Computed values

RbLa2Ti2NbO10 (space group P4mm) | DFT-r2SCAN | formation energy from the elements: -3.3 eV atom⁻¹
Ga<sub>5</sub>CoTi (space group P4/mmm) | DFT-r2SCAN | principal plasma energy ratio ħω_p,mid/ħω_p,max: 1 | total solar absorptance of a smooth, flat surface: 46 % | luminous transmittance in daylight (200 nm film): 0.00 % | localized surface plasmon resonance quality factor −ε<sub>1</sub>/ε<sub>2</sub> at 555 nm: 0.00 | power reflection coefficient at 555 nm: 49 % | reflectance difference between polarizations at 555 nm: 12 points
Y3ZrN4 (space group Cmmm) | DFT-r2SCAN | r2SCAN electron-phonon resistivity at 300 K in the lowest-resistivity direction: 16.22 micro-ohm cm
Al<sub>2</sub>PN (space group P-3m1) | DFT-r2SCAN | mean atomic volume: 16 Å³/atom
Zn<sub>2</sub>RuSc (space group I4/mmm) | phonons alone in r²SCAN, at 300 K | electron MFP at 300 K (r²SCAN, incl. SOC correction if any): 8.9 nm | electron-phonon resistivity ρ<sub>e</sub>-ph at T = 300 K: 15.11 micro-ohm cm
Cd<sub>2</sub>TeS (space group I-42d) | full matrix elements in PBEsol, on HSE06's bands | electron mobility μ<sub>e</sub> (full matrix elements): 780 cm²/Vs
BiMg<sub>2</sub>O<sub>6</sub>P (space group Pnma) | DFT-r2SCAN | net magnetization: 0.0 μB per atom
spinel nickel orthogermanate | Slack's formula on r²SCAN+U's elastic constants | lattice thermal conductivity at 300 K from the Slack model: 9.0 W/m-K
Sc<sub>3</sub>BiTe<sub>2</sub> (space group Immm) | r²SCAN, quasi-harmonic to first order | mean linear thermal expansion coefficient at 300 K from r2SCAN: 14.3 10⁻⁶/K | r2SCAN average linear TEC in the range 300–1000 K: 15.0 10⁻⁶/K | r2SCAN Grüneisen parameter γ at 300 K: 1.751 | r2SCAN thermal pressure coefficient at 300 K: 2.72 MPa/K
frohbergite (iron ditelluride), (110) surface plane, spin-unpolarized | DFT-r2SCAN | surface energy: 1.0 J/m^2
VSb3O7 (space group P-1) | r²SCAN+rVV10 | mean atomic volume: 16 Å³/atom
ThCaN<sub>2</sub> (space group R-3m) | r²SCANh | calculated direct gap E<sub>g</sub>^dir: 2.25 eV | calculated E<sub>g</sub> (with SOC): 1.95 eV | density: 7.42 g/cc | energy relative to the most stable decomposition products: 13 meV per atom
MgGa2SiN4 (space group I-42m) | DFT-r2SCAN | r2SCAN Boltzmann-transport lattice thermal conductivity κ<sub>l</sub> along the best-conducting direction at 300 K: 88.98 W/m-K
CeSr<sub>3</sub>S<sub>7</sub> (space group Imm2) | DFT-HSE06 | calculated direct gap E<sub>g</sub>^dir: 2.04 eV
SrZnB2O5 (space group C2) | an optimally tuned hybrid (PBE-based) | tuned fraction of short-range exact exchange: 34.4 % | mean-square spread of the Wannier orbital chosen for optimal tuning: 1.15 Å²
CuAg<sub>2</sub>SbSe<sub>4</sub> (space group I-4) | DFT-r2SCAN | luminous transmittance in daylight (10 nm film): 58 % | localized surface plasmon resonance quality factor −ε<sub>1</sub>/ε<sub>2</sub> at 633 nm: 0.00 | power reflection coefficient at 633 nm: 25 % | reflectance difference between polarizations at 633 nm: 4 points | a* − b*: 9.5
W<sub>2</sub>Si(211) surface (space group I4/mcm) | r²SCAN+rVV10 | surface energy: 2.9 J/m^2
Bi<sub>2</sub>Sc<sub>2</sub>BaO (space group P4/mmm) | r²SCAN+rVV10 | density: 7.09 g/cc | energy relative to the most stable decomposition products: 24 meV per atom | cohesive energy E<sub>c</sub>: 4.88 eV atom⁻¹ | N(E<sub>F</sub>): 0.15 per eV per atom
AgTi3Se6 (space group R-3) | DFT-r2SCAN | B<sub>0</sub>: 45 GPa
chalcopyrite magnesium silicon diphosphide | PBEsol, with HSE06's band energies | p-type weighted mobility μ<sub>p</sub>(m<sub>d</sub>*/m<sub>0</sub>)^(3/2): 85 cm²/Vs | hole mobility perpendicular to the c axis in a tetragonal, trigonal or hexagonal crystal: 220 cm²/Vs
Sc<sub>5</sub>Se<sub>4</sub>S(310) surface (space group I4/m) | DFT-r2SCAN | surface energy: 0.5 J/m^2
OsW<sub>2</sub>B<sub>2</sub> (space group Pnnm) | DFT-r2SCAN | formation energy from the elements: -0.3 eV atom⁻¹
Tl<sub>3</sub>KSe<sub>2</sub> (space group C2/m) | DFT-HSE06 | net magnetization: 0.0 μB per atom
InAgTeSe (space group Cc) | AMSET without the carriers' screening of phonons (r²SCAN's bands fitted to HSE06's, with spin-orbit coupling) | p-type carrier mobility at 600 K computed with AMSET: 28 cm²/Vs | peak thermoelectric power factor (PF) for holes calculated with AMSET at 600 K: 12.6 μW/(cm K²) | p-type Seebeck coefficient S (10¹⁹ cm⁻³, 600 K, AMSET): 364 μV K⁻¹ | maximum p-type thermoelectric figure of merit at 600 K (assumed κ<sub>L</sub>): 0.49 | AMSET hole mobility along the second-best axis at 600 K: 24 cm²/Vs | inverse hole lifetime due to polar phonons in the impurity-free crystal at 600 K: 89.1 per ps